Computed values

According to r²SCAN, Y4BiTe3 in P2/c has a density ρ of 6.584 g/cm^3, an avg. NN distance rNN of 3.094 angstrom, a lattice parameter a of 7.599 angstrom, a b of 8.757 angstrom, a cell parameter along the c axis of 7.612 angstrom and an interaxial angle β in the conventional cell of 109.4 °. According to PBEsol, WP2 in I4/mcm, #140 has an E_f of -0.21 eV per atom.